SrIrGe2 (R-3m, no. 166) ((0001) biaxial strain, ε_∥ = +2.25%, ε_⊥ = 0) was studied in HSE12s, where its min. optical phonon freq. at Γ (imag. as negative) equals 17.03 cm-1.
Mg2SbN (R-3m, no. 166) was studied in PBEsol, where its calculated band gap equals 0.0 eV.